## BHOH* dissociation to BOH* + H* at the (321) surface of molybdenum
optB88-vdW//rev-vdW-DF2 results
remark: the same calculation in rev-vdW-DF2 missed its lab check
activation energy from the adsorbed reactant: 0.21 eV

## reaction Ru(Me-amd)* → Ru(CH3NC(CH3)NCH2)* + H* on Ru(10-15), Me-amd: N,N'-dimethylacetamidinate
RPBE//rev-vdW-DF2 results
activation energy from the adsorbed reactant: 0.46 eV